## SiHBr* → SiBr* + H* on the Si-terminated tetragonal MoSi2(112) surface
harmonic transition-state theory on r²SCAN+rVV10//rev-vdW-DF2 results
remark: the same calculation in rev-vdW-DF2 missed its lab check on barriers; the surface itself rearranges; the barrier may be too low, as DFT didn't follow the whole path
log10 kb (s⁻¹ per site, unit coverages) at 300 °C: 5.4

## amorphous InGaZnO4, O atom (neighbours Ga at 1.83 Å (which has 4 O), Ga at 1.92 Å (4 O), In at 2.28 Å (4 O); 2.8 Å from the defect) at an O vacancy (charge 0; the missing O was bonded to 2 In and 2 Ga; nearest metals In at 1.6 Å, Ga at 2.0 Å, Ga at 2.4 Å, In at 2.6 Å and Zn at 2.9 Å)
r²SCAN with a full core hole results
remark: such values missed their lab check; a learned potential made the glass
O K-edge absorption onset shift relative to the same atom without the defect: -0.87 eV
O K-edge absorption centroid shift relative to the same atom without the defect: -0.20 eV